First-principles data

trigonal AlInN3Sc (space group P3m1), at 4 GPa by HSE06+BSE → refractive index at 589 nm with excitons 2.775